DFT results

Calculations on ATO-structured SiO₂ (number of CF₂ bridges = 12) with the DFT code (rVV10) yield a bulk modulus K of 41.5 GPa, an ε_static of 4.14 and a binding energy of H₂O of 30.2 kJ mol⁻¹.